First-principles data

crystal; space group; functional; computed minimum direct energy gap [eV]; computed band gap with SOC [eV]
RbIn(SeO3)2; Pnma; HSE06; 4.83; 4.83